Crystal  Symmetry  Theory  Result
triclinic FeCuBr2Cl2  P1  r2SCAN+U+rVV10  magnetic moment per atom 0.00 Bohr magnetons per atom
tetragonal Bi2Pd9Ca  P4/mmm  r2SCAN  nearest-neighbour bond length d(Pd–Bi) 2.83 Å; Pd–Pd nearest-neighbor distance 2.85 Å; nearest-neighbour bond length d(Ca–Pd) 2.89 Å
cubic AuPdMgY  F-43m  r2SCAN  ε_2^inter(0.5 eV) 71; ε_2^inter(0.75 eV) 49; ε_2^inter(1 eV) 16; ε_2^inter(1.25 eV) 8.2; ε_2^inter(1.5 eV) 5.5; ε_2^inter(2 eV) 3.3
NiRu4Ir7  P-1  r2SCAN  number of 3d electrons per nickel atom in filled states 8.8; mean energy of the filled nickel 3d states measured from the Fermi level -2.04 eV; number of 4d electrons per ruthenium atom in filled states 7.2; mean energy of the filled ruthenium 4d states measured from the Fermi level -3.33 eV; number of 5d electrons per iridium atom in filled states 7.8; mean energy of the filled iridium 5d states measured from the Fermi level -3.90 eV
monoclinic Ni3Co4V2  C2/m  r2SCAN  electric field gradient (EFG) V_zz at vanadium nuclei 0.38 ×10²¹ V/m²; asymmetry parameter of the electric field gradient at V 0.88; abs(C_Q) for V 0.473 MHz; highest-frequency V NQR line 0.093 MHz
triclinic W2MgLi2O8  P-1  r2SCAN  electron effective mass along [01−1] 3.4 m_0; electron effective mass along a direction 7° from [1−1−1] 6.8 m_0; electron mass in a direction 21° away from the perpendicular to the b–c plane 8.8 m_0
tetragonal InMg2AgTe4  I-42m  GW (G₀W₀@r2SCAN)  theoretical bandgap 2.42 eV
monoclinic IrRhLa2  P2_1/m  r2SCAN  bare plasma frequency ω_pl 2.64 eV; square root of the mean-square Fermi velocity 4.52 ×10⁵ m/s; ρ_0λ product 34.2 ×10⁻¹⁶ Ω m²; minimum unscreened plasma frequency 2.27 eV; largest principal value of ω_p 3.18 eV; ρ_0λ along the best axis 25.6 ×10⁻¹⁶ Ω m²
triclinic C16H18Cl2N2Pd  P-1  r2SCAN+rVV10  electron effective mass m_n* (density of states) 8.5 m_0; CB effective density of states at room temperature 6.2e+20 per cm³; E_CB2 − E_CB1 0.05 eV; effective mass of a hole (m*_h) 22 m_0; valence band DOS mass 13 m_0; VB effective density of states at room temperature 1.2e+21 per cm³
Mg2Ni21B6  Fm-3m  r2SCAN  DOS at E_F 0.58 per eV per atom
hexagonal GaNiHf  P-62m  r2SCAN  number of 5d electrons per hafnium atom in filled states 3.1; mean energy of the filled hafnium 5d states measured from the Fermi level -2.73 eV; number of 3d electrons per nickel atom in filled states 8.8; mean energy of the filled nickel 3d states measured from the Fermi level -2.46 eV; number of 4s electrons per gallium atom in filled states 1.1; mean energy of the filled gallium 4s states measured from the Fermi level -7.25 eV
benitoite-type TlGe3TaO9  -  r2SCAN  ratio of bulk to shear moduli (K/G) 2.03; longitudinal acoustic velocity 4.71 km s⁻¹; v_t 2.57 km s⁻¹; average acoustic velocity 2.86 km s⁻¹; T_Debye 341 K; amorphous limit of the lattice thermal conductivity 0.87 W m⁻¹ K⁻¹